Simulation summary

Q: What does transition-state theory on r2SCAN+rVV10 give for the reaction O-Zr(NMe2)3* + NH3 → O-Zr(NH2)(NMe2)2* + HNMe2 (co-reactant's ligand exchange; following O-H* + Zr(NMe2)4 → O-Zr(NMe2)3* + HNMe2; the grafted Zr is bonded to one O and one OH of the surface) on alpha-cristobalite SiO2 (101) surface, single silanol coverage 4.9 /nm² (1.63 nm² cell) (remark: this method missed its lab check on barriers; a barrierless path may exist; a lower path may exist)?
A: The log₁₀ of the first-order rate constant for reaction from the adsorbed state, in s⁻¹, at 300 °C is 3.5 and the log₁₀ of the first-order rate constant for reaction from the adsorbed state, in s⁻¹, at 400 °C is 4.8.

Q: What does transition-state theory on r2SCAN+rVV10 give for the reaction SiH2* → SiH* + H* (decomposition of an adsorbed fragment; the group's H moves to a surface Si atom that is bonded to its site) bridging neighbouring atoms of two dimers in one row (Si and Si) on otherwise clean Si(001)-2×1 under +3.0% in-plane strain (2.51 nm² cell) (remark: this method missed its lab check on barriers; a bare dimer is flat rather than buckled in some state; a state with two lone dangling bonds may have a lower, spin-polarized form; on this stretched face a flat dimer may be lower; the reference surface isn't in its lowest form)?
A: The base-10 logarithm of the rate constant (s⁻¹) at 400 °C, with the start of the path as the reference state is 6.6, the base-10 logarithm of the rate constant (s⁻¹) at 600 °C, with the start of the path as the reference state is 8.1, the base-10 logarithm of the rate constant (s⁻¹) at 800 °C, with the start of the path as the reference state is 9.1 and the base-10 logarithm of the rate constant (s⁻¹) at 1000 °C, with the start of the path as the reference state is 9.8.

Q: What does transition-state theory on rev-vdW-DF2//r2SCAN+rVV10 give for the reaction SiHCl2* → SiCl2* + H* (decomposition of an adsorbed fragment; the group's H moves to a surface Ge atom that is two bonds from its site, and its Si atom bonds to a surface Ge atom that is three or more bonds from its site) at the two atoms of one dimer (Ge-SiHCl2 and Ge-H) on otherwise bare Si(001)-2×1 with a single-atomic-layer Ge termination (2.36 nm² cell) (remark: r2SCAN+rVV10 missed its lab check on barriers; a bare dimer is flat rather than buckled in some state; a lower path may exist; a spin crossing wasn't calculated; its electronic state is in doubt)?
A: The decadic logarithm of the kinetic constant for passing over the barrier, k in s⁻¹, at 400 °C is 1.2, the decadic logarithm of the kinetic constant for passing over the barrier, k in s⁻¹, at 600 °C is 3.8, the decadic logarithm of the kinetic constant for passing over the barrier, k in s⁻¹, at 800 °C is 5.5 and the decadic logarithm of the kinetic constant for passing over the barrier, k in s⁻¹, at 1000 °C is 6.6.